First-principles data

## alpha-cristobalite SiO₂ (101) surface, single silanol coverage 4.9 /nm², reaction O-SiMe3* + Hf(NEtMe)4 → O-Hf(NEtMe)3* + SiMe3(NEtMe) (inhibitor's displacement; following O-H* + SiMe3(NMe2) → O-SiMe3* + HNMe2; the grafted Si is bonded to one O of the surface), 1.63 nm² simulation cell
r²SCAN+rVV10 results
remark: not checked against measurements; a higher saddle may lie on the way; includes a rearrangement after desorption
overall energy barrier including desorption (largest rise from any state to a later one): 2.32 eV